When N_O defect near the interface between amorphous Al2O3 and the amorphous InGa3Zn2O8 beneath it (layer: amorphous Al2O3, distance from interface 1: 0.7 Å, bonded atoms: 3 Al) is calculated with HSE06 (remark: one site in one model; includes a wider rearrangement of the stack; not converged with the cell's size; an unsure charge correction; this method missed its lab check), the trap energy ET − EV for the +5/+4 transition, with respect to the a-InGa3Zn2O8 valence band is 1.43 eV, the CTL (+5/+4) depth below the a-InGa3Zn2O8 CBM is 1.43 eV, the trap energy ET − EV for the +5/+4 transition, with respect to the a-Al2O3 valence band is 1.15 eV, the CTL (+5/+4) depth below the a-Al2O3 CBM is 4.28 eV, the trap energy ET − EV for the +4/+1 transition, with respect to the a-InGa3Zn2O8 valence band is 1.46 eV and the CTL (+4/+1) depth below the a-InGa3Zn2O8 CBM is 1.40 eV.
We ran r2SCAN on interstitial Sn in amorphous Zr2Al2O7 (charge q = +2, EF − E_VBM = Eg/2, mean of the per-cell minimum-energy sites) (remark: not checked against measurements; a learned potential made the glass) and found that its solution energy referenced to bulk Sn is 1.00 eV and its solution energy relative to an isolated Sn atom is -2.13 eV.
When Li_Ga-F_i in GaN (charge -2, spin 1/2, about Cs symmetry, nucleus: F with 1 Li at 1.76 Å, part of the defect, 2.18 Å from the atom with the most spin) is calculated with PBEsol on HSE06 geometries, the net unpaired spin inside the atomic Voronoi polyhedron is 0.106 electrons.
When H diffusion along the coincidence interface of Ir(111) with β-Si3N4(0001) (matched at 25:3 surface cells, rotated by 30°, Si3N4 strained by 3.2% and 3.2%) is calculated with PBEsol (remark: the same calculation in r2SCAN missed its lab check; an idealized interface; some host atoms leave their sites in the lowest form), the interstitial hydrogen energy relative to the most stable hydrogen state there is 0.00 eV.
We ran HSE06 on Cl on O's site next to Ta on Zr's site in monoclinic ZrO2 in P21/c (in its lowest form at each charge) (remark: not checked against measurements) and found that its formation enthalpy change ΔHf of the defect (q = -2, EF = E_VBM) at -1.5% hydrostatic volumetric strain is 176 meV, its formation enthalpy change ΔHf of the defect (q = -2, EF = E_VBM) at +1.5% hydrostatic volumetric strain is -166 meV, its change in defect formation energy at -2% biaxial strain in the (001) plane for charge state -2, with the Fermi level at the VBM is 902 meV, its change in defect formation energy at +2% biaxial strain in the (001) plane for charge state -2, with the Fermi level at the VBM is -743 meV, its strain-induced shift in formation energy for charge state q = -2 with EF at the valence band maximum, uniaxial stress along [100], ε = -1% is 148 meV and its strain-induced shift in formation energy for charge state q = -2 with EF at the valence band maximum, uniaxial stress along [100], ε = +1% is -152 meV.
When a single GaSe sheet on a polar monolayer In2Te3 substrate of the α-In2Se3 structure type (cells: 2×2 on √3×√3, twist: 30°, polar layer: strained to match, dipole away from GaSe, sixfold side at the interface) is calculated with rev-vdW-DF2 with spin-orbit coupling (remark: not checked against measurements), the conduction band edge difference (GaSe minus polar layer) is 1.076 eV and the GaSe CBM referenced to the vacuum level on the polar-layer side is -3.109 eV.
We ran r2SCAN+rVV10 on the etch step (*Si)2(*SiCl)SiCl → the surface without it + SiCl2(g) (SiCl2 leaving, with its neighbour's Cl; doped with As; As in place of a subsurface Si, two bonds from the site) on Si(100)-(2×1):Cl with one Cl per dimer atom (in-plane cell area of 1.18 nm²) (remark: for the first to leave a perfect terrace; for very heavy doping, and the dopant's effect is uncertain by about 0.1 eV; its k-points omit Γ, so the gap may be too wide) and found that its top of the slab's occupied states relative to vacuum at the end of the step, with any evolved gas removed is -5.46 eV and its slab LUMO energy vs. vacuum after reaction, with any gas-phase product removed is -5.26 eV.
When Pt_Hf in ordered Hf0.5Zr0.5O2 in No. 7 (polar orthorhombic phase, Hf and Zr in alternate (001) planes, charge -1, spin 1/2, about C1 symmetry, nucleus: Hf with 7 O at 2.06 to 2.25 Å, 3.57 Å from the atom with the most spin) is calculated with r2SCAN on HSE06 geometries, the net unpaired spin inside the atomic Voronoi polyhedron is 0.000 electrons.
We ran rev-vdW-DF2 on the reaction N2* → 2 N* on Si-terminated NbSi2(10-12) precovered with 5.9 N per nm² (A = 1.53 nm²) (remark: the surface itself rearranges; counts from the reactant's rearranged layer) and found that its nitrogen–nitrogen distance in the transition structure (bond being broken) is 1.99 angstrom, its modulus of the imaginary harmonic frequency of the transition structure on a rigid slab is 350 cm⁻¹, its total net Bader charge of the adsorbed species in the TS geometry is -2.84 e and its ZPE(TS) − ZPE(reactant state) is -0.05 eV.
When substitutional rhenium on an tungsten site in a-W36Si14N50 (mean of the per-site values) is calculated with r2SCAN (remark: a learned potential made the glass), the Bader charge of Re is 0.56 e, the Bader volume of Re is 16.2 Å³, the magnetic moment on Re is 0 μB and the nearest-neighbor distance of Re is 2.03 angstrom.
When Ga-site Si at the Ga core of the 90° Lomer dislocation in GaAs in No. 216 (Burgers vector 1/2⟨110⟩, line along ⟨110⟩, glide plane (001), core structure: 5/7 ring, one defect per 16.0 Å of line) is calculated with r2SCAN (remark: this method missed its lab check in Si; includes the potential of a charged line, which depends on the cell; the crystal between the cell's cores is strongly sheared), the segregation energy to the dislocation with EF at VBM + 0.24 eV, sign chosen so that positive means attraction is 1.01 eV and the segregation energy to the dislocation with EF at VBM + 0.37 eV, sign chosen so that positive means attraction is 1.01 eV.
When Hf_La-O_i in hexagonal La2O3 (charge 0, spin 1/2, about Cs symmetry, nucleus: La with 8 O at 2.38 to 2.97 Å, 2.97 Å from the atom with the most spin, mean of 2 alike) is calculated with r2SCAN on HSE06 geometries (remark: this charge is never the stable one; the isotropic part lacks core polarization), the ¹³⁹La isotropic hyperfine coupling constant is -18.9 MHz and the anisotropic ¹³⁹La hyperfine coupling constant b (A∥ = a + 2b) is -1.28 MHz.
When Al_Hf-Si_Hf in polar orthorhombic HfO2 in No. 29 (charge -1, C1 symmetry, atom: the defect's Si, with 4 O as neighbours) is calculated with r2SCAN, the highest local vibrational mode (LVM) frequency with only this atom allowed to move is 652 cm⁻¹, the Einstein-oscillator wavenumber ν̃_E for one atom vibrating along its second-stiffest axis in an otherwise rigid lattice is 623 cm⁻¹ and the Einstein-oscillator wavenumber ν̃_E for one atom vibrating along its axis of smallest force constant in an otherwise rigid lattice is 546 cm⁻¹.
We ran transition-state theory on r2SCAN+rVV10 on the reaction Ge-O + CH3OH → Ge-OCH3 + H-O of one molecule with one Ge-O bond in GeO2 (amorphous) (for one 1.77 Å Ge–O bond chosen for its low-energy transition state, attacked Ge coordinated by 4 O, leaving O by 2 Ge, Ge–O–Ge angle 124°) (remark: not checked against measurements; a learned potential made the glass; other bonds change too; may be several orders of magnitude too high; no tunnelling or back reaction) and found that its log₁₀ k_eff (effective rate per bond in s⁻¹, equilibrium with 1 bar gas, 25 °C) is 1.2.
We ran r2SCAN+rVV10 on the reaction Si-O + CH3OH → Si-OCH3 + H-O of one molecule with one Si-O bond in Si2N2O (amorphous) (one representative site, d(Si–O) = 1.64 Å, ∠Si–O–Si = 128°, attacked Si bound to 1 O + 3 N, leaving O to 2 Si) (remark: not checked against measurements; a learned potential made the glass; other bonds change too) and found that its ΔE(free molecule + empty glass → pre-reaction complex) is 0.43 eV.
When (Zn, Ta) co-doped anatase TiO2 (1 Zn_Ti + 2 Ta_Ti in 16 f.u.) (lowest-energy config. found, stress = 0, SG P-4m2) is calculated with r2SCAN+rVV10 (remark: not checked against measurements), the length of the shortest cell axis is 3.788 angstrom, the middle lattice parameter is 3.788 angstrom, the longest lattice parameter is 9.675 angstrom, the V_cell/Z is 34.71 Å³ and the maximum atomic displacement from ideal positions is 0.22 angstrom.
When S_N-V_N in AlN (charge -2, atom: Al with 2 N at 2.07 to 2.11 Å, 1 S at 2.34 Å and 3 Al at 2.38 to 2.66 Å, 1.4 Å from the defect) is calculated with r2SCAN ΔSCF (remark: such values missed their lab check, which had only other elements), the binding-energy shift of the Al 2p photoemission peak from its position in the defect-free material is -2.81 eV, the initial-state Al 2p binding-energy shift with respect to the pristine crystal is -1.97 eV and the core-hole screening component of the aluminum 2p XPS chemical shift vs. the defect-free crystal is -0.84 eV.
When the 18 O atoms (those within 4 Å of the defect) at an O vacancy with one H 3.1 Å away (charge -1; as H on metal; the missing O was bonded to 3 Ga; the metals nearest to the vacant site are Ga at 1.6 Å, Ga at 2.3 Å, Ga at 2.6 Å, Ga at 3.0 Å and Zn at 3.2 Å) in In-Ga-Zn oxide (amorphous, 1:4:1 metal atomic ratio) is calculated with r2SCAN (remark: not checked against measurements; a learned potential made the glass; it may ionize in a larger cell; metals trap two of the electrons, and in HSE06 such forms are almost never as stable as charge +1; includes a lasting rearrangement of the glass; without the cell's charged background, about 0.2 eV higher per unit of positive charge), the average initial-state O 1s BE shift vs. the same atoms in the defect-free cell is -0.07 eV.
We ran r2SCAN+rVV10 on a single Cl atom adsorbed on monolayer hexagonal BN and found that its shortest adatom–N bond length at the global-minimum site is 2.54 angstrom, its height above the topmost atom of the clean surface at the most stable adsorption site is 2.57 angstrom, its Bader charge at the most stable site is -0.30 e and its absolute Hirshfeld spin moment of the adatom at its most stable site is 0.64 μB.
When a Ga atom (bonded to 4 O at 1.85 to 1.92 Å) in amorphous InGaO_x (In/Ga = 2/1) (quenched structure 5, no defects) is calculated with r2SCAN with semicore states (remark: such values missed their lab check; a learned potential made the glass), the ⁷¹Ga quadrupolar coupling constant C_Q is 20.5 MHz.
We ran r2SCAN+rVV10//rev-vdW-DF2 on the conversion of Ir(acac)3 adsorbed on Ir(100) to surface-bound Ir(CH3C(O)CHC(CH2)O)(acac)2 plus one hydrogen adatom (acac: acetylacetonate) (remark: this method puts whole depositions too far uphill) and found that its energy of reaction with all species adsorbed separately is -2.06 eV.
When the gas-phase protolysis Rh(CH2CHCHCH2)Cp + CH3C(O)OH → Rh(CH2CHCHCH2)(CH3C(O)O) + CpH is calculated with ωB97X-D3(BJ), the entropy of activation at 298 K and 1 bar (singlet pathway, from separated reactants) is -175.1 J/(mol K) and the change in zero-point energy on going from the free reactants to the singlet transition state is -13.3 kJ mol⁻¹.
We ran rev-vdW-DF2 on the PtSSe/SnS2 heterobilayer (PtSSe on top, ordered S-Pt-Se from the bottom) under interlayer sliding from AbC AcB to AbC BaC stacking (stacking sequence read from the bottom up, capital letters denote anions, lattice-matched by strain) (remark: not checked against measurements) and found that its in-plane lattice constant is 3.651 angstrom, its change in the electrostatic potential jump, upper minus lower vacuum is -212.5 mV and its out-of-plane 2D switchable polarisation (magnitude of ΔPz/2) is 0.941 pC/m.
We ran ωB97M-V/C-PCM//B3LYP-D4 on the cleavage of the Si–O bond by aqueous H2F3⁻ in the Si(OH)2F-OSi(OH)3 cluster model of SiO2 (3 additional explicit water molecules, 1 M etchant, associative mechanism) (remark: this method missed its lab check) and found that its free energy of the pre-reaction complex with respect to the isolated reactants at 25 °C is 3.5 kJ mol⁻¹.
When the reaction 1/2 [Cu(iPr-amd)]2(g) + 2 Al(CH3)3(g) → CuAl(s) + Al(iPr-amd)(CH3)2(g) + 4 CH3(g) (iPr-amd: N,N'-diisopropylacetamidinate) is calculated with RPBE//rev-vdW-DF2 (remark: this method missed its lab check, putting depositions too far uphill), the electronic energy of reaction is 4.36 eV, the reaction free energy ΔG(T = 200 °C, pi = 1 bar for each gas) is 2.49 eV, the reaction free energy ΔG(T = 300 °C, pi = 1 bar for each gas) is 2.16 eV and the reaction free energy ΔG(T = 400 °C, pi = 1 bar for each gas) is 1.84 eV.
We ran RPBE//rev-vdW-DF2 on the CH3OH* → CH3* + OH* step on acac-precovered Mo(321) (1.8 acac nm⁻²) (1.67 nm² cell, acac: acetylacetonate) (remark: the layer has a lower arrangement that the search missed; the program warned about an electronic state; the clean surface's cell may differ in width) and found that its change in apparent activation energy relative to the clean surface, both measured from the gas phase is 0.12 eV.
We ran PBEsol on Ga-doped tetragonal (P42/nmc) ZrO2 with Ga on 12.5% of cation sites and compensating vacancies on 3.12% of O sites (εxx = εyy = 0% referred to the polar phase's (111) plane, this phase's own lowest-energy orientation, one SQS realization, Zr28Ga4O62) (remark: the same calculation in r2SCAN+rVV10 missed its lab check; the tetragonal cell is distorted, and is tetragonal only on average) and found that its εr^S (static, mean) is 32.2, its static permittivity normal to the film at fixed strain, with its fourfold axis at about 55° to the film's normal is 28.1, its minimum principal static dielectric constant (clamped, constant strain) is 25.2, its intermediate principal clamped static permittivity ε^S is 33.4 and its greatest principal value of the static relative permittivity tensor at zero strain change is 37.9.
We ran rev-vdW-DF2 on AbA BcB-stacked Janus bilayer MoSSe (Se-Mo-S/S-Mo-Se) (+2% equibiaxial strain, bottom-up stacking notation, uppercase anions) (remark: not checked against measurements; sensitive to the choice of valence shells) and found that its vdW gap d_vdW (atomic plane to atomic plane) is 2.945 angstrom.
We ran LC-ωPBE-D3(BJ)/SMD//B3LYP-D4 on the aqueous-phase hydrolysis of the Ga-O linkage by water in the GaCl2(H2O)-OGa(OH)2(H2O) cluster representing Ga2O3 (pure-water hydrolysis, 3 explicit water molecules added) (remark: this method missed its lab check; includes the metal's uptake of water; the metal may hold too few waters; forms with a further bridge, which can be much lower, were left out) and found that its free energy of the pre-reaction complex with respect to the isolated reactants at 25 °C is -7.2 kJ mol⁻¹, its ΔGTS relative to the free reactants for Ga–O bond scission at 25 °C is 29.0 kJ mol⁻¹ and its Gibbs energy ΔG of the post-reactive complex relative to the reactants at infinite separation (25 °C) is 0.3 kJ mol⁻¹.
When the band of the rock of CH3 bonded to N (mixed with the antisymmetric N-C stretch of CH3 bonded to N; bend of OH bonded to Si; the 3rd highest in wavenumber of 3 such; one mode per cell) at the reacting site before the step O-Mo(NMe2)3* → O-MoH(NMe2)2* + MeN=CH2 (earlier: Mo(NMe2)4 binds at O-H and loses NMe2 as HNMe2) on hydroxylated α-cristobalite SiO2(101) (single silanols, 4.9 OH/nm²) (simulation cell of 1.6 nm²) is calculated with r2SCAN+rVV10, the contribution of the assigned motion to the band is 35 %.
When Mg-substituted polar orthorhombic HfO2 with Mg on 6.25% of cation sites and 3.12% of the O sites vacant to compensate it ((111) film, +2% biaxial strain, one Hf30Mg2O62 SQS, lowest-barrier unconstrained switching path found, 32 f.u.) is calculated with r2SCAN (remark: not checked against measurements), the activation barrier for ferroelectric switching is 22.3 meV per formula unit.
When gaseous TiH(vinyl)3 (name: hydridotrivinyltitanium) is calculated with ωB97M-V without VV10//ωB97X-D3(BJ), the electric dipole moment is 0.27 D.